DFT results

At the PBEsol (partly with r²SCAN force constants) + T-matrix level, a Hf_Si center in 4H-SiC (P6_3mc, No. 186) (4H polytype, quasi-cubic (k) Si site, neutral) (remark: not checked against measurements; from a small supercell, whose images affect the defect strongly) shows a resonant phonon-scattering frequency of 3.1 THz.